Simulation summary

Task: estimate the DFT (PBE) result for tetragonal Hf2SiN4 [#122].
Answer: electron effective mass 0.56 electron masses

Task: estimate the DFT (r2SCAN) result for tetragonal K2SnCl6 (-3% uniaxial strain along [001]).
Answer: electron effective mass 0.58 electron masses

Q: What does DFT (PBE) give for BaPbSn2O6 [Amm2]?
A: The electron effective mass is 0.21 electron masses.

Q: What does PBE+D3(BJ) give for InGaS2 [P-6m2]?
A: The electron effective mass is 0.16 electron masses.

Q: What does rev-vdW-DF2+U give for Cu2InGaO4 [P-3m1]?
A: The electron effective mass is 0.40 electron masses.

Task: estimate the DFT (PBE) result for cubic BaTiO3 (+3% uniaxial strain along [001]).
Answer: electron effective mass 0.60 electron masses
Experiment gives unstrained BaTiO3 (P4mm) an electron mass of 6.5 m_e.

Q: What does LAK give for In5Al2PAs6 [Imm2]?
A: The electron effective mass is 0.09 electron masses.

Q: What does PBEsol+D3(BJ) give for orthorhombic LaSO [#64] (+1.5% uniaxial strain along [100], other dimensions held)?
A: The electron effective mass is 0.64 electron masses.